Simulation summary

free-standing (100) slab of antipolar orthorhombic (Pbca) Hf0.5Zr0.5O2 with 6 cation layers, planes indexed in a 10.0 × 5.2 × 5.1 Å lattice, alternating hafnium and zirconium planes, NH replacing oxygen at 1 site(s) per 27 Å² on each face; r²SCAN+rVV10 (remark: the same calculation in HSE06 missed its lab check; sensitive to the arrangement of H; the k-mesh can miss a band edge); mean bulk-based ionization potential (IP) of the top and bottom surfaces 7.00 eV
I loss from SiI3OH* to give SiI2OH* and I* on the Si-terminated (10-11) facet of hexagonal-phase MoSi2; optB88-vdW//rev-vdW-DF2 (remark: not checked against measurements; the surface itself rearranges); energy change of the surface reaction, each species adsorbed on its own -1.39 eV